{"compound": "yttrium scandium indium nitride (Y2Sc3In2N7)", "space_group": "Imm2, orthorhombic", "method": "PET-MAD-S 1.6+D3(BJ) (machine-learned potential)", "ΔEf [eV atom⁻¹]": -1.6}
{"compound": "vanadium manganese aluminum carbide (VMnAlC)", "space_group": "P3m1, trigonal", "system": "P3m1-ordered, unlike-pair fraction 33%", "method": "MACE-MPA-0 (machine-learned potential)", "shear modulus (VRH average) [GPa]": 98.58, "Hill Young's modulus EH [GPa]": 246.7, "highest zone-center phonon frequency of the computed cell [cm^-1]": 551.4, "ΔE relative to the P-6m2 configuration [meV atom⁻¹]": -11.98}